Simulation summary

fcc lanthanum in Fm-3m; PBE; density 6.305 g/cm³; mean distance to the nearest neighbour 3.726 Å; lattice constant a 5.270 Å; mean distance from the La site to its 12 nearest neighbours 3.726 Å; vs experiment: density 6.186 g/cm³ (fcc), a = 5.303 Å (β, fcc, above 310 C)
CaLaNi2C6 in Fm-3m; PBEsol; density 5.296 g/cm³; mean distance to the nearest neighbour 2.093 Å; lattice constant a 7.731 Å; mean distance from the C site to its 2 nearest neighbours 1.933 Å
WZrTe8 in P422; PBE; density 7.012 g/cm³; mean distance to the nearest neighbour 2.874 Å; lattice constant a 6.608 Å; lattice constant c 7.029 Å; mean distance from the Zr site to its 8 nearest neighbours 2.980 Å
LaNbO4 in P-4m2; PBE; density 6.359 g/cm³; mean distance to the nearest neighbour 2.162 Å; lattice constant a 3.647 Å; lattice constant c 5.809 Å; mean distance from the La site to its 4 nearest neighbours 2.292 Å; vs experiment: LaNbO4 (monoclinic, C2/c): density 5.906 g/cm³ (powder, X-ray density, XRD unit cell)
PtCo2VSi2 in P2_1/m; PBEsol; density 9.717 g/cm³; mean distance to the nearest neighbour 2.324 Å; lattice constant a 5.668 Å; lattice constant b 3.646 Å; lattice constant c 6.947 Å; β of the conventional cell 90.91 °
AlCoLa2O6 in P4/mmm; rev-vdW-DF2; density 7.000 g/cm³; mean distance to the nearest neighbour 2.049 Å; lattice constant a 3.792 Å; lattice constant c 7.584 Å; mean distance from the La site to its 4 nearest neighbours 2.661 Å
Cd3SSeTe in Cm; PBE; density 5.218 g/cm³; mean distance to the nearest neighbour 2.644 Å; lattice constant a 14.67 Å; lattice constant b 4.423 Å; lattice constant c 6.239 Å; β of the conventional cell 115.1 °
Fe9Pt2Co in P4/mmm; PBE; density 10.47 g/cm³; mean distance to the nearest neighbour 2.518 Å; lattice constant a 4.074 Å; lattice constant c 9.094 Å; mean distance from the Co site to its 12 nearest neighbours 2.607 Å
Sr2Zr2O3Se3 in Pmmm; PBE; density 4.915 g/cm³; mean distance to the nearest neighbour 2.478 Å; lattice constant a 4.949 Å; lattice constant b 5.392 Å; lattice constant c 8.135 Å; mean distance from the Se site to its 2 nearest neighbours 2.622 Å
MgSiP2 in R-3m; PBE; density 2.834 g/cm³; mean distance to the nearest neighbour 2.498 Å; lattice constant a 3.512 Å; lattice constant c 18.82 Å; mean distance from the P site to its 6 nearest neighbours 2.570 Å; vs experiment: MgSiP2 (chalcopyrite, I-42d): density 2.3 g/cm³ (298 K, X-ray)
rock salt zirconium monocarbide in Fm-3m; r²SCAN; density 6.550 g/cm³; mean distance to the nearest neighbour 2.356 Å; lattice constant a 4.713 Å; mean distance from the Zr site to its 6 nearest neighbours 2.356 Å; vs experiment: density 6.7 g/cm³ (ceramic, bulk density), a = 4.694 Å
Al2SbCl in P-6m2; rev-vdW-DF2; density 3.286 g/cm³; mean distance to the nearest neighbour 2.641 Å; lattice constant a 3.510 Å; lattice constant c 20.00 Å; mean distance from the Al site to its first shell of neighbours 2.671 Å